compound; system; method; remark; result
β-Si3N4(0001) with 6.0 OH and 6.0 NH per nm², carrying the product of Mo(cht)(CO)3 → Mo(cht)(CO)2* + CO; H2 adsorbed, 1.50 nm² cell; optB88-vdW//r2SCAN+rVV10; "not checked against measurements; the precursor's own reaction is doubtful; the slab has a lower form"; molecular E_ads, negative for exothermic adsorption -0.10 eV
Ge(100)-(2×1), with one H on each dimer atom; reaction Ge-H* + HfCl4 → Ge-HfCl3* + HCl, 1.28 nm² cell, gas at 10 Pa; transition-state theory on rev-vdW-DF2//r2SCAN+rVV10; "this method missed its lab check on sticking probabilities; with estimated vibrations"; common logarithm of the forward reaction rate coefficient (per second, from the adsorbed state) at 250 °C -0.1
methylated a-SiO₂ representing SiOCH, with surface densities of 2.8 nm⁻² for Si-CH₃ and 1.4 nm⁻² for OH; "reaction Co(CO)3(NO) → Co(CO)2(NO)* + CO at a full inhibitor layer of (dimethylamino)trimethylsilane (bound by SiMe3(NMe2) + H* → SiC3H9* + C2H7N; 0.7 per nm²), 1.45 nm² cell"; rev-vdW-DF2//r2SCAN+rVV10; "not checked against measurements; one patch of a glass that a learned potential made; the slab may have a lower form"; "E(adsorbed products) − E(separated reactants) 1.01 eV; net reaction energy with reactants and products at infinite separation 1.15 eV"
hydroxylated monoclinic HfO2(-111), with 2.3 terminal OH and 2.3 bridging OH per nm²; "reaction O-H* + HfCl4 → O-HfCl3* + HCl at a full inhibitor layer of butanethiol (bound by BuSH + OH* → C4H9S* + H2O; 3.8 per nm²), 1.31 nm² cell, gas at 10 Pa"; transition-state theory on optB88-vdW//r2SCAN+rVV10; "not checked against measurements; from a constrained structure, not a true saddle; the true top may be higher; with estimated vibrations"; common logarithm of the forward reaction rate coefficient (per second, from the adsorbed state) at 250 °C -1.8
bare Cu(110) slab; "reaction C5H14NSi* → CH2* + C4H12NSi* at a full inhibitor layer of (dimethylamino)trimethylsilane (bound by SiMe3(NMe2) → SiC5H14N* + ½ H2; 1.9 per nm²), 1.08 nm² cell"; rev-vdW-DF2//r2SCAN+rVV10; "r2SCAN+rVV10 missed its lab check on layers' densities and losses; the saddle may be that of another motion"; activation energy Ea 1.36 eV
bare TaN(100), cubic phase, distorted; reaction MoCl5 → MoCl4* + Cl*, 1.54 nm² cell, gas at 10 Pa; transition-state theory on rev-vdW-DF2//r2SCAN+rVV10; "this method missed its lab check on sticking probabilities; a structure isn't fully relaxed; from a constrained structure, not a true saddle; includes a rearrangement of the surface; its electronic state is in doubt; the ideal slab's distortion is peculiar to this cell; the product can fall back, so it assumes a further step that takes 1 s; with estimated vibrations"; "log10 of the net turnover frequency in s⁻¹ at 150 °C, neglecting competing reactions 4.2; log10 of the net turnover frequency in s⁻¹ at 250 °C, neglecting competing reactions 4.1; log10 of the net turnover frequency in s⁻¹ at 350 °C, neglecting competing reactions 3.9; log10 of the net turnover frequency in s⁻¹ at 450 °C, neglecting competing reactions 3.6"
hydroxylated monoclinic ZrO₂ (1̄11) surface with a bridging OH density of 4.5 nm⁻²; "reaction O-H* + Zr(NMe2)4 → O-Zr(NMe2)3* + HNMe2 (Zr(NMe2)4 = tetrakis(dimethylamido)zirconium) at a full inhibitor layer of butanethiol (bound by BuSH + OH* → C4H9S* + H2O; 3.0 per nm²), less one molecule per cell,, 1.33 nm² cell, gas at 10 Pa"; transition-state theory on ωB97M-V//r2SCAN+rVV10; "not checked against measurements; other bonds change too; with estimated vibrations"; common logarithm of k_des in s⁻¹ for the volatile product at 250 °C 11.8
bare W(110); "reaction MoCl5 → MoCl4* + Cl* at a full inhibitor layer of phenylphosphonic acid (bound by PhPO3H2 → PC6H6O3* + ½ H2; 2.0 per nm²), 1.48 nm² cell, gas at 10 Pa"; transition-state theory on r2SCAN+rVV10; "not checked against measurements; from a constrained structure, not a true saddle; the adsorbed precursor is ionized, so this holds only at about one per cell; with estimated vibrations"; "log10 of the prefactor of the reaction from the adsorbed state in s⁻¹ at 400 °C 11.4; common logarithm of the forward reaction rate coefficient (per second, from the adsorbed state) at 400 °C -7.2"
a-WO₃ with 4.1 OH/nm² (W native oxide model); "reaction C4H10O3P* + H2 → BuPO3H2 + H* at a full inhibitor layer of butylphosphonic acid (bound by BuPO3H2 + OH* → PC4H10O3* + H2O; 1.4 per nm²), 1.46 nm² cell, gas at 10 Pa"; transition-state theory on ωB97M-V//r2SCAN+rVV10; "r2SCAN+rVV10 missed its lab check on layers' densities and losses; a lower path may exist; one patch of a glass that a learned potential made; other bonds change too"; "log10 of the net turnover frequency in s⁻¹ at 150 °C, neglecting competing reactions -26.4; log10 of the net turnover frequency in s⁻¹ at 250 °C, neglecting competing reactions -21.0; log10 of the net turnover frequency in s⁻¹ at 350 °C, neglecting competing reactions -17.2; log10 of the net turnover frequency in s⁻¹ at 450 °C, neglecting competing reactions -14.6"
bare Mo(110) slab; "MoCl5 adsorbed on a full inhibitor layer of FC6H4NH2 (bound by FC6H4NH2 → C6H5NF* + ½ H2; 2.6 per nm²), less one molecule per cell,, 1.54 nm² cell"; rev-vdW-DF2//r2SCAN+rVV10; "not checked against measurements; its electronic state is in doubt"; molecular E_ads, negative for exothermic adsorption -4.75 eV
bare Co(0001) slab; "reaction Ru(EtCp)2 → C14H17Ru* + H* (by C-H scission; Ru(EtCp)2 = bis(ethylcyclopentadienyl)ruthenium) at a full inhibitor layer of butylphosphonic acid (bound by BuPO3H2 → PC4H10O3* + ½ H2; 5.4 per nm²), less one molecule per cell,, 1.47 nm² cell"; rev-vdW-DF2//r2SCAN+rVV10; not checked against measurements; "apparent activation energy relative to the separated reactants 1.77 eV; surface reaction barrier starting from the adsorbed state 2.45 eV; ΔETS, inhibited minus uninhibited surface, each at its best site 2.15 eV; E(adsorbed products) − E(separated reactants) 1.46 eV"
bare Ru(0001); "reaction [C4H6O2]H* + RuO4 → [C4H6O2]ORuO2(OH)* at a full inhibitor layer of butanoic acid (bound by nPrCOOH → C4H7O2* + ½ H2; 6.3 per nm²), 1.57 nm² cell"; rev-vdW-DF2//r2SCAN+rVV10; not checked against measurements; E(adsorbed products) − E(separated reactants) -1.30 eV
bare Ir(111) slab; "tetrakis(dimethylamido)hafnium adsorbed on a full inhibitor layer of (dimethylamino)trimethylsilane (bound by SiMe3(NMe2) → SiC5H14N* + ½ H2; 1.9 per nm²), less one molecule per cell,, 1.59 nm² cell"; transition-state theory on r2SCAN+rVV10; "not checked against measurements; with estimated vibrations"; "Arrhenius desorption activation energy of the intact molecule at 250 °C 3.07 eV; log10(A_des / s⁻¹) for molecular desorption at 250 °C 24.5; log10 of the molecular desorption rate constant in s⁻¹ at 150 °C -12.1; log10 of the molecular desorption rate constant in s⁻¹ at 250 °C -5.1; log10 of the molecular desorption rate constant in s⁻¹ at 350 °C -0.4"
a-Ta₂O₅ (4.7 OH nm⁻²) holding the O-Ru(C₅H₅)(CO)₂* left by the reaction of dicarbonyl(cyclopentadienyl)ethylruthenium with O-H*, which releases C₂H₆; H2 adsorbed, 1.27 nm² cell; transition-state theory on r2SCAN+rVV10; "not checked against measurements; one patch of a glass that a learned potential made; the slab has a lower form"; log10 of the molecular desorption rate constant in s⁻¹ at 450 °C 13.1
clean TiN(100) surface; "reaction Mo(cht)(CO)3 → Mo(cht)(CO)2* + CO* (Mo(cht)(CO)3 = tricarbonyl(cycloheptatriene)molybdenum) at a full inhibitor layer of acetylacetone (enol) (bound by Hacac → C5H7O2* + ½ H2; 3.4 per nm²), 1.78 nm² cell, gas at 10 Pa"; transition-state theory on rev-vdW-DF2//r2SCAN+rVV10; "not checked against measurements; from a constrained structure, not a true saddle; with estimated vibrations"; log10 γ (γ = reaction probability per collision) at 250 °C -46.6
native oxide of molybdenum, modeled as amorphous MoO₃ with 4.1 OH per nm²; "reaction MoCl5 → MoCl4* + Cl* at a full inhibitor layer of acetic acid (bound by AcOH + OH* → C2H3O2* + H2O; 4.1 per nm²), 1.46 nm² cell"; rev-vdW-DF2//r2SCAN+rVV10; "not checked against measurements; a structure isn't fully relaxed; from a constrained structure, not a true saddle; may be too low, as electrons probably enter the slab's coarsely sampled conduction band; one patch of a glass that a learned potential made; the reference layer relaxed to a lower form; the top may be a constrained point on the way into the layer"; "apparent activation energy relative to the separated reactants -0.54 eV; ΔETS, inhibited minus uninhibited surface, each at its best site 0.21 eV"
hydroxylated wurtzite ZnO(0001), with 5.6 bridging OH per nm²; "reaction O-H* + Hf(NMe2)4 → O-Hf(NMe2)3* + HNMe2 (Hf(NMe2)4 = tetrakis(dimethylamido)hafnium) at a full inhibitor layer of (dimethylamino)trimethylsilane (bound by SiMe3(NMe2) + H* → SiC3H9* + C2H7N; 2.8 per nm²), 1.44 nm² cell, gas at 10 Pa"; transition-state theory on r2SCAN+rVV10; "not checked against measurements; the polar slab has an unscreened field; with estimated vibrations"; "log10 of the prefactor of the reaction from the adsorbed state in s⁻¹ at 250 °C 7.7; common logarithm of the forward reaction rate coefficient (per second, from the adsorbed state) at 250 °C -19.4"
bare Mo(110) versus dried amorphous SiO2, with strained, exposed Si and 1.4 free OH per nm²; initial uptake of bis(ethylbenzene)molybdenum with no inhibitor, precursor at 10 Pa; transition-state theory on rev-vdW-DF2//r2SCAN+rVV10 (no better than guessing on published processes); "this method missed its lab check on sticking probabilities; first steps on ideal surfaces, not a film's selectivity; one patch of a glass that a learned potential made; the slab has a lower form; this approach missed its lab check on selectivity; uptake on Mo(110) may be too high; uptake on dried SiO2 may be too low"; "log10 of the uptake rate on Mo(110) over that on dried SiO2 (150 °C) 9.6; log10 of the uptake rate on Mo(110) over that on dried SiO2 (250 °C) 8.7; log10 of the uptake rate on Mo(110) over that on dried SiO2 (350 °C) 8.1"
amorphous Al₂O₃ with 7.2 OH per 100 Å² of surface; reaction O-H* + AsH3 → O-AsH2* + H2 (with that O pulled off the surface in the product's settled form, so that the unit has no bond to the surface), 1.11 nm² cell; r2SCAN+rVV10; "this method missed its lab check on barriers; a lower path may exist; one patch of a glass that a learned potential made; the slab has a lower form"; "surface reaction barrier starting from the adsorbed state 1.98 eV; apparent activation energy relative to the separated reactants 1.57 eV"
(NH₂ + H)/Si(100)-(2×1) (1 NH₂ and 1 H per dimer, all NH₂ on the same side of the row); reaction N-H* + HfCp(NMe2)3 → N-Hf(C5H5)(NMe2)2* + HNMe2 (HfCp(NMe2)3 = (cyclopentadienyl)tris(dimethylamido)hafnium), 1.18 nm² cell; rev-vdW-DF2//r2SCAN+rVV10; not checked against measurements; "E(adsorbed products) − E(separated reactants) -0.65 eV; net reaction energy with reactants and products at infinite separation -0.57 eV; product desorption energy 0.08 eV"
bare Rh(111) slab; "reaction C4H9S* → C4H9* + S* at a full inhibitor layer of butanethiol (bound by BuSH → C4H9S* + ½ H2; 7.0 per nm²), 0.99 nm² cell"; r2SCAN+rVV10; "this method missed its lab check on layers' densities and losses; a lower path may exist; r2SCAN+rVV10's magnetism here may be an artefact"; activation energy Ea 1.45 eV
clean TiC(100) surface; "reaction Hf(NMe2)4 → C8H23HfN4* + H* (by C-H scission; Hf(NMe2)4 = tetrakis(dimethylamido)hafnium) at a full inhibitor layer of butanethiol (bound by BuSH → C4H9S* + H*; 2.5 per nm²), less one molecule per cell,, 1.21 nm² cell"; r2SCAN+rVV10; "not checked against measurements; crowded by its periodic images"; surface reaction barrier starting from the adsorbed state 2.21 eV
bare Si-Co-Si-terminated CoSi₂(111) surface; "reaction Hf(NMe2)4 → C8H23HfN4* + H* (by C-H scission; Hf(NMe2)4 = tetrakis(dimethylamido)hafnium) at a full inhibitor layer of butanethiol (bound by BuSH → C4H9S* + H*; 3.6 per nm²), less one molecule per cell,, 1.10 nm² cell"; r2SCAN+rVV10; not checked against measurements; "apparent activation energy relative to the separated reactants 0.10 eV; surface reaction barrier starting from the adsorbed state 1.18 eV; ΔETS, inhibited minus uninhibited surface, each at its best site 2.71 eV"